Simulation summary

## hexagonal titanium aluminum germanide TiAlGe (space group P-62m)
DFT-HSE06 results
computed electronic band gap: 0.00 eV

## AgZn2Ga (space group R3m), +1.12% shear strain between [1-100] and [11-20]
HISS results
computed electronic band gap: 0.00 eV

## orthorhombic Cu2O (cuprous oxide) (space group Cmcm)
DFT-PBEsol results
computed electronic band gap: 0.50 eV
lab value: Cu2O (cubic, Pn-3m): band gap = 2.17 eV (298 K)

## trigonal Ga2Al2P3Sb (space group P3m1)
PBEsol+D3 results
computed electronic band gap: 0.00 eV

## orthorhombic Pd3Cu5 intermetallic (space group Cmmm), uniaxially strained by +2.4% along [001]
DFT-HSE06 results
remark: doubtful: it relaxed to a cell whose proportions differ from the given one's by over 8%
computed electronic band gap: 0.00 eV

## tetragonal Mg2NbPd3 intermetallic (space group P4/mmm), (100)-plane biaxial strain: +2%, cell clamped out of plane
DFT-HSE06 results
computed electronic band gap: 0.00 eV

## tetragonal Ta4FeCo intermetallic (space group I422)
DFT-r2SCAN results
computed electronic band gap: 0.00 eV

## rhombohedral Ga5P2AsSb2 (space group R3m)
DFT-HSE06 results
computed electronic band gap: 0.28 eV

## CaMgS2O8 (space group P-3m1)
WC results
computed electronic band gap: 5.86 eV

## Mg2Zn2Se3Te (space group R3m)
DFT-HSE06 results
computed electronic band gap: 1.79 eV

## tetragonal Ga2Se2Te (space group I41md), uniaxially strained by -2% along [001]
DFT-r2SCAN results
computed electronic band gap: 2.09 eV

## hexagonal indium aluminum selenide InAl3Se4 (space group P63mc), at 1.5 GPa
DD-r²SCANH results
computed electronic band gap: 1.96 eV

## ZnCd2Al3Bi3Te3 (space group Cm)
DFT-HSE06 results
computed electronic band gap: 0.73 eV

## tetragonal Zr3HfZn4 intermetallic (space group P4/mmm)
vdW-DF3-opt1 results
computed electronic band gap: 0.00 eV

## RuAu3 (space group Cmmm), on the lattice of RuRh3
DFT-HSE06 results
computed electronic band gap: 0.00 eV

## rhombohedral HfSeH2 (space group R3m), (0001)-plane biaxial strain: -2.25%, cell clamped out of plane
DFT-HSE06 results
computed electronic band gap: 0.97 eV